First-principles data

At the CCSD(T)//ωB97X-D3(BJ) level, gas-phase I⁺ formation via e⁻ + ZrI → Zr + I⁺ + 2e⁻ (remark: not checked against measurements; includes a large, rough spin-orbit shift; a ground state's spin is unsure; an atom's spin-orbit lowering may be too small) shows a thermodynamic threshold (T = 0 K) of 13.28 eV.
According to scalar-relativistic r2SCAN, an isolated pair of neutral Cu and Kr atoms (lowest electronic state found, spin-unrestricted) has an excess of α over β electrons at an interatomic distance of 2 Å of 1, an excess of α over β electrons at an interatomic distance of 2.2 Å of 1, an excess of α over β electrons at an interatomic distance of 2.4 Å of 1 and an excess of α over β electrons at an interatomic distance of 2.6 Å of 1.